PBEsol on HSE06 geometries gives the Ir_Al defect in AlN (charge -2, spin 1, about C3v symmetry, nucleus: Ir with 4 N at 2.03 to 2.25 Å, part of the defect and with the most spin) (remark: transition-metal guests' couplings missed their lab check; much of the isotropic part may be the PAW potential's error; the PAW potential made test molecules' isotropic parts too large; the orbital term is left out, and may be large; the isotropic part lacks core polarization) an isotropic ¹⁹³Ir hyperfine coupling a of -26.6 MHz.